Formula; Symmetry; Theory; Closest interatomic contact involving silicon [Å]
ordered Si0.5Ge0.5; #8; PBEsol; 2.357